Compound; Space group; Case; Method; Remark; Result
elementary step CHNH* + * → CH* + NH* on Al-terminated NiAl(100); -; -; rev-vdW-DF2; not checked against measurements; reaction energy for separately adsorbed reactants and products -0.12 eV
gaseous Ti(C5Me5)H3; -; name: trihydrido(pentamethylcyclopentadienyl)titanium; ωB97M-V//ωB97X-D3(BJ); -; "C(2p) character of the hole left by vertical ionisation 72 %; Ti(3d) character of the hole left by vertical ionisation 16 %; H(1s) character of the hole left by vertical ionisation 10 %; r.m.s. radius of the orbital that loses an electron on vertical ionisation 1.9 angstrom"
gaseous Te(NEt2)(OH)⁺; -; doublet, cation of: (diethylamido)(hydroxo)tellurium; ωB97X-D3(BJ); the ion is at best metastable; "d(Te–N) 1.957 angstrom; d(Te–O) 1.907 angstrom; ∠N–Te–O 95 deg"
F_N at the 180° (21-30) domain wall in wurtzite GaN; -; an IDB* with a kink every 2½ cells, whose step moves those kinks, charge +2, one defect per 87 Å² of wall; r2SCAN+rVV10; "not checked against measurements; uncorrected for its images' field, which can attract the wall"; "migration barrier for the domain-wall step through the defect, easier direction 0.692 eV; barrier to the wall stepping through the defect in the less favourable direction 0.698 eV; ΔE_barrier for the DW to pass the defect, overall, easier direction 1.498 eV; E_a for domain-wall motion past the defect (overall, hard direction) 1.590 eV"
theta-Al2O3; C2/m; Si on Al's site next to interstitial H, charge +1, spin 1/2, on the Al site with 4 O at a mean 1.77 Å, about C1 symmetry, nucleus: O with 1 Si at 1.66 Å and 2 Al at 1.91 to 1.96 Å, 2.16 Å from the atom with the most spin; r2SCAN on HSE06 geometries; this charge is never the stable one; spin-up minus spin-down electron count in the atom's Voronoi cell 0.059 electrons
Ge(100)-(2×1) with one OH and one H coadsorbed on each dimer in a non-alternating arrangement along the row; -; reacted Cl2 (split into Cl (on Ge) and Cl (with no bond to the surface)), coverage 0.78 per nm²; r2SCAN on r2SCAN+rVV10 geometries; other products may be lower; vacuum level with the adsorbate relative to that of the adsorbate-free surface 0.46 eV
adsorbate-free RuO2(110); -; etch step CF4(g) → CF3 (on 1 Ru) + F (on 1 Ru), where the CF3 is held only through its F, with no bond from its C to the surface (CF4 breaking its C-F bond), 1.18 nm² cell; transition-state theory on rev-vdW-DF2//r2SCAN+rVV10; "not checked against measurements; its electronic state is in doubt; r2SCAN+rVV10's magnetism here may be an artefact"; "log10 of the reaction rate per free site (s⁻¹) from the gas at 1 Torr and 25 °C -16.6; log10 of the reaction rate per free site (s⁻¹) from the gas at 1 Torr and 250 °C -8.4; log10 of the reaction rate per free site (s⁻¹) from the gas at 1 Torr and 600 °C -3.8; lg(k/s⁻¹) at 25 °C, reactant already adsorbed -10.9; lg(k/s⁻¹) at 250 °C, reactant already adsorbed -0.7; lg(k/s⁻¹) at 600 °C, reactant already adsorbed 4.7"
ordered Hf0.5Zr0.5O2; Pc; v_O-W_Hf pair, polar orthorhombic phase, Hf and Zr in alternate (001) planes, charge +3, spin 1/2, on the O site with 2 Hf and 2 Zr at a mean 2.19 Å, about C1 symmetry, nucleus: Hf with 7 O at 1.98 to 2.83 Å, 3.96 Å from the atom with the most spin; DD-PBE0 on HSE06 geometries; -; spin-up minus spin-down electron count in the atom's Voronoi cell 0.003 electrons
quartz-type germanium dioxide; -; point defect Rh_Ge; DFT-HSE06; "the carriers may be the host's own; a charge may not be stable"; most positive stable charge state 4 e
gaseous Co(acac)(C2H4); -; name: (acetylacetonato)(ethylene)cobalt; binary-encounter-Bethe (BEB) theory on Hartree-Fock orbitals with an ωB97M-V threshold; not checked against measurements; "peak electron-impact total ionization cross section (TICS) 21.2 Å²; electron energy at the peak of the ionisation cross section 88 eV"
individual Al adatom on Au(111) at +3% (tensile) in-plane biaxial strain; -; -; transition-state theory on r2SCAN+rVV10; "not checked against measurements; the adatom is metastable, as it's lower once it enters or rearranges the surface"; "site-to-site jump frequency per path along the easiest direction at 25 °C 2.6e+10 s⁻¹; site-to-site jump frequency per path along the easiest direction at 100 °C 7.7e+10 s⁻¹; site-to-site jump frequency per path along the easiest direction at 250 °C 2.6e+11 s⁻¹"
Si–Si bond breaking by HF attack on SiH2(SiH3)-SiH3 in water (cluster model for Si); -; 2 further explicit waters, etchant at 1 mol/L, associative path; r2SCAN-D4/SMD//B3LYP-D4; this method missed its lab check; "reactant-complex free energy at 25 °C, referenced to the free reactants 27.8 kJ/mol; Gibbs free energy of the first transition state (Si-F bond formation and 2 H transfers) relative to the separated reactants at 25 °C 110.5 kJ/mol; free energy of the adduct intermediate relative to the isolated reactants at 25 °C 105.5 kJ/mol; Gibbs free energy of TS2 (Si–Si cleavage and H transfer) relative to the separated reactants at 25 °C 115.5 kJ/mol; Gibbs free energy of the product complex relative to the separated reactants at 25 °C -39.3 kJ/mol"
amorphous InGaO_x (In/Ga = 2/1); -; "In atom (bonded to 5 O; 2.89 Å from the defect) at interstitial H (charge -1; as a hydroxyl; nearest metals In at 2.8 Å, In at 2.9 Å, Ga at 2.9 Å, In at 3.0 Å and In at 3.1 Å)"; DFT-r2SCAN; "such values missed their lab check, which had only other elements; a learned potential made the glass; metals trap two of the electrons, and in HSE06 such forms are almost never as stable as charge +1; includes a lasting rearrangement of the glass"; "¹¹⁵In C_Q -206 MHz; η_Q 0.70"
GeO2/Ge(001); -; "Ge atom (bonded to 1 O at 1.78 Å and 3 Ge at 2.47 to 2.54 Å; 1.5 Å from the defect's centre; 1.2 Å into the Ge from the interface) at an O vacancy (charge 0; 0.1 Å into the amorphous GeO2 from the interface) in a stack"; HSE06 ΔSCF; "atoms' shifts narrowly missed their lab check; one small model of the interface"; Ge 2p binding energy shift with respect to the same atom without the defect -0.20 eV
S diffusion along the Σ9 (114)[1-10] symmetric tilt grain boundary in bcc Mo; -; -; DFT-PBEsol; "the same calculation in r2SCAN missed its lab check; may depend on the cell's width"; S interstitial(cy) migration barrier along [22-1] 3.06 eV
Zn at the coincidence interface of Mo(110) with two sheets of graphene; -; one solute atom per 1.12 nm², matched at 16:22 surface cells, rotated by 6.2°, graphene strained by -0.1% and -2.6%; rev-vdW-DF2; "the same calculation in r2SCAN missed its lab check; an idealized interface, with no sites tried inside the graphene"; Rice-Wang strengthening potency per solute atom for solute remaining on graphene after fracture (negative for an embrittler) 1.44 eV
interstitial oxygen near the SiO2/Si(111) heterointerface; -; 2.9 Å into the amorphous SiO2 from interface 1, bonded to 1 O + 1 Si at charge 0, bonded to 2 Si at charge -2; HISS; "one site in one model; one charge is only metastable; includes a wider rearrangement of the stack; the same calculation in HSE06 missed its lab check"; (-1/-2) charge transition level above the Si VBM -0.01 eV
AlMo3; Pm-3n; vacancy-assisted Ta migration, on Mo's site, paired with a vacancy of Mo; optB86b-vdW on r2SCAN geometries; "the same calculation in r2SCAN missed its lab check; an upper bound"; extrinsic diffusion activation energy (fixed vacancy concentration) 3.39 eV
4H-SiC; P63mc; Mg on Si's site next to interstitial C, 4H polytype, charge +1, Cs symmetry, local vibrational mode: the 2nd highest of 8; HSE06 at r2SCAN's lattice; may lie within the host's longitudinal optical band; harmonic vibrational frequency 996 cm^-1
aqueous Sn(OH)3-OSn(OH)3 + HF2⁻ reaction (Sn–O cleavage, SnO2 cluster model); -; no further explicit waters, etchant at 1 mol/L, a path on which the metal first binds the new group; B3LYP-D4/C-PCM; "this method missed its lab check; the metal has fewer neighbors than in many solids, so may react far more easily than its film; the metal may hold too few waters; with so few waters the barrier may be far off; ωB97M-V's barriers on metals are below measured ones; forms with a further bridge, which can be much lower, were left out"; free energy difference at 25 °C between the two points that fix the ωB97M-V barrier (upper minus lower) 50.6 kJ/mol
aqueous conversion of [Bi(C2H3O2)(OH)(H2O)4]⁺ (pentagonal pyramidal, singlet, ligand bound by 1 carboxyl O) to [Bi(C2H3O2)(OH)(H2O)3]⁺ (pentagonal pyramidal, singlet, ligand bound by 2 carboxyl O); -; "balanced by liquid water; ligand, in any protonation state: acetate"; LC-ωPBE-D3(BJ)/SMD//B3LYP-D4 with no outer waters; not checked against measurements; standard free energy change ΔG° at 25 °C -15.0 kJ/mol
Sb-doped 2H-MoSe2 (P63/mmc) with 1% of Se sites substituted (3.2×10²⁰ cm⁻³); -; bulk layered crystal, periodic array of neutral dopants, at the undoped r2SCAN+rVV10 lattice, no spin-orbit coupling; TASK on r2SCAN+rVV10 geometries; not checked against measurements; "zone-folding-corrected Fermi velocity ratio v_F(doped)/v_F(undoped band) 0.92; spectral weight of the band crossing E_F after unfolding 85 %; antimony admixture in the band at the Fermi energy 3.8 %; projection of the pristine host band onto the atom the dopant replaces, at the Fermi surface 0.3 %"
hydroxylated monoclinic HfO2(-111) surface (2.3 terminal OH/nm², 2.3 bridging OH/nm²); -; Ti atom (bonded to 4 O, and to O of the surface) of intact adsorbed Ti(OMe)4, coverage 0.76 per nm²; r2SCAN ΔSCF on r2SCAN+rVV10 geometries; "not checked against measurements; a bond of the surface opens; less sure, as electrons probably drifted into a level that the hole pulls down; less sure for a transition metal in a compound"; "core-level Ti 2p3/2 binding-energy shift (relative to Ti bonded to 4 O in gaseous Ti(OMe)4) 0.60 eV; final-state (screening) part of the Ti 2p3/2 shift (relative to Ti bonded to 4 O in gaseous Ti(OMe)4) -1.48 eV"
AlN(11-20) (clean surface); -; neutral Mg atom on Al's site, 1.07 nm² cell; rev-vdW-DF2//r2SCAN+rVV10; "r2SCAN+rVV10 missed its lab check; a state is metallic, and so sensitive to the k-mesh"; segregation energy from the fifth to the third atomic layer, negative if favorable -0.15 eV
AlCl3 adsorbed on Al-terminated RuAl(100) precovered with 1.9 tmm per nm²; -; 1.07 nm² cell, tmm: trimethylenemethane; rev-vdW-DF2; -; "total net Bader charge summed over the adsorbate atoms -0.45 e; work function shift upon adsorption 0.56 eV; ω_max of the adsorbate (harmonic) 455 cm^-1"
Zn_Al near the a-Al2O3/a-In3GaZn2O8 interface; -; 1.3 Å into the amorphous Al2O3 from interface 1, at a site bonded to 4 O; TASK; "one site in one model; a metastable level in HSE06; the glass itself may hold the carrier; the same calculation in HSE06 missed its lab check"; thermodynamic transition level ε(0/-1) relative to the valence band maximum of amorphous In3GaZn2O8 0.12 eV
aqueous conversion of [Co(C7H6N2)(OH)(H2O)3]⁺ (trigonal bipyramidal, quartet, ligand bound by 1 ring N, protonated at ring N) to [Co(C7H6N2)(OH)(H2O)2]⁺ (tetrahedral, quartet, ligand bound by 1 ring N, protonated at ring N); -; "balanced by liquid water; ligand, in any protonation state: benzimidazole"; LC-ωPBE-D3(BJ)/SMD//B3LYP-D4 with no outer waters; not checked against measurements; standard free energy change ΔG° at 25 °C -4.3 kJ/mol
interstitial Rh in amorphous Na2Si2O5; -; charge +1, mean over cells; DFT-r2SCAN; "not checked against measurements; a learned potential made the glass"; migration energy barrier to a distance of 10 Å, referenced to the lowest site 2.50 eV
reaction ZrCl4(gas) + 2 SiH4(gas) ⟶ ZrSi2(solid) + 2 H2(gas) + 4 HCl(gas); -; -; RPBE//rev-vdW-DF2; this method missed its lab check, putting depositions too far uphill; "ΔE_el for the reaction 3.60 eV; reaction free energy at 200 °C with each gas at 1 bar 1.94 eV; reaction free energy at 300 °C with each gas at 1 bar 1.61 eV; reaction free energy at 400 °C with each gas at 1 bar 1.28 eV"
H interstitial near the SiO2/4H-SiC(11-20) interface; -; 4.3 Å into the amorphous SiO2 from interface 1, bonded to 1 O at charge +1, bonded to 1 Si at charge -1; DFT-HSE06; "one site in one model; a metastable level; its rebonding leaves an atom further out short of a bond; the H stays a proton, with its electrons on the stack's own atoms; not converged with the cell's size; this method missed its lab check; includes rebonding"; "ε_vert(0 → +1) − E_VBM of 4H-SiC 1.28 eV; E_relax after vertical transition (0 → +1) 1.43 eV; mass-weighted atomic displacement on charge capture or emission, ΔQ (+1/0) 5.3 amu^½ Å"
periodic (110) heterostructure of alternating CaTiO3 and CaZrO3 perovskite layers; -; 1 and 1 cation planes in turn, stress-free, space group P21/c, pseudocubic axes a ≤ b; DFT-PBEsol; the same calculation in PBEsol on the r2SCAN+rVV10 structure missed its lab check; "a-axis high-frequency permittivity ε_∞ 5.20; ion-clamped dielectric constant along b 5.14; high-frequency relative permittivity parallel to the c axis 4.84"
gaseous VEt3(OH)⁺; -; singlet, cation of: triethyl(hydroxo)vanadium; ωB97X-D3(BJ); -; maximum C–V–O valence angle 105 deg